With AM05, we obtain for intermetallic Mn$_3$Co [No. 221] (remark: doubtful) a density of states within about 0.4 eV of the Fermi level of 1.404 states/eV per atom.
Calculations on intermetallic La$_2$Ag$_5$PtAl$_4$ [No. 65] with DFT (PBEsol) yield a density of states within about 0.4 eV of the Fermi level of 0.577 states/eV per atom, a shear modulus (Hill average) of 38.45 GPa, a Young's modulus (Hill average) of 102.0 GPa, a highest zone-centre vibration of the computed cell of 313.2 cm⁻¹, an energy of mixing from LaAg3Al2 and LaPt3Al2 in the P6/mmm structure of 11.81 meV/atom and a Poisson's ratio (Hill average) of 0.327.
Calculations on intermetallic MgSc$_2$Hf [No. 65] with DFT (r2SCAN) yield a density of states within about 0.4 eV of the Fermi level of 0.970 states/eV per atom.
With MS0, we obtain for intermetallic TiGa$_2$ [No. 65] (remark: doubtful: the cells may differ in a second way, such as a distortion that only some of them made, so their differences needn't come from the stated change) a density of states within about 0.4 eV of the Fermi level of 0.586 states/eV per atom.
With AM05, we obtain for intermetallic Mn$_2$Al$_3$In [No. 69] a density of states within about 0.4 eV of the Fermi level of 0.655 states/eV per atom, a spin polarisation near the Fermi level of -18.70 % and a largest spin moment on one atom of 1.679 μB.
Calculations on Sn2S3Te [C2/m] with HSE06+D3(BJ) yield a density of states within about 0.4 eV of the Fermi level of 0.054 states/eV per atom.
With HISS+SOC, we obtain for Sc$_2$HfAlC (scandium hafnium aluminum carbide) [No. 123] a density of states within about 0.4 eV of the Fermi level of 0.318 states/eV per atom.
With rMGGAC, we obtain for Fe6AlGaSi4 [I4/mmm] (+3% uniaxial strain along [001]) a density of states within about 0.4 eV of the Fermi level of 0.520 states/eV per atom.
Calculations on intermetallic Co$_2$AlRu$_3$Cu$_2$ [No. 107] with optB86b-vdW yield a density of states within about 0.4 eV of the Fermi level of 1.123 states/eV per atom, a spin polarisation near the Fermi level of -14.19 % and a largest spin moment on one atom of 1.046 μB.
With HSEsol, we obtain for Sc4HfTiIr6 [C2/m] (+0.5% biaxial strain in the (100) plane) a density of states within about 0.4 eV of the Fermi level of 0.257 states/eV per atom, an energy relative to the unstrained cell of 1.022 meV/atom and a mean in-plane stress, positive in tension of 1.992 GPa.
With SCAN+rVV10, we obtain for Au [Fm-3m] a density of states within about 0.4 eV of the Fermi level of 0.310 states/eV per atom.
Calculations on PdPt$_3$Te$_4$ (palladium platinum telluride) [No. 12] with DFT (r2SCAN) yield a density of states within about 0.4 eV of the Fermi level of 0.516 states/eV per atom, a shear modulus (Hill average) of 13.63 GPa, a Young's modulus (Hill average) of 39.42 GPa, a highest zone-centre vibration of the computed cell of 159.9 cm⁻¹, an energy of mixing from PdTe and PtTe in the P63/mmc structure of -5.825 meV/atom and a Poisson's ratio (Hill average) of 0.446.